First-principles data

Within r2SCAN+SOC, Ir2PdGa3 in P4/mmm is found to have a density of states within about 0.2 eV of the Fermi level of 0.225 states/eV per atom.
Within hybrid DFT (HSE06), the (112̄0) face of InSnSb in P6₃mc (4.2 Å film) (remark: doubtful) is found to have a density of states within about 0.2 eV of the Fermi level of 0.302 states/eV per atom.
Within DFT (r2SCAN), the (110) face of Co₂PtPd in P4/mmm (3.7 Å film) is found to have a density of states within about 0.2 eV of the Fermi level of 0.957 states/eV per atom, a spin polarisation near the Fermi level of -63.83 % and a largest spin moment on one atom of 2.276 μB.
Within MS-PBEl, the (11-20) surface of Pt2PdGe4 in R-3m (6.0 Å film) is found to have a density of states within about 0.2 eV of the Fermi level of 0.466 states/eV per atom.
The (100) face of NbSiSb in P4/nmm (5.4 Å film) was studied in hybrid DFT (HSE06), where its density of states within about 0.2 eV of the Fermi level equals 0.432 states/eV per atom.
The (10-10) surface of Pd2AgZn6 in P-62m (19.2 Å film) was studied in DFT (PBEsol), where its density of states within about 0.2 eV of the Fermi level equals 0.316 states/eV per atom.
TiRh₂ in Cmmm was studied in HISS+SOC, where its density of states within about 0.2 eV of the Fermi level equals 0.429 states/eV per atom.
The (101̄1) face of Nb₇Rh₆ in R3̄m (8.9 Å film) was studied in DFT (r2SCAN), where its density of states within about 0.2 eV of the Fermi level equals 1.114 states/eV per atom.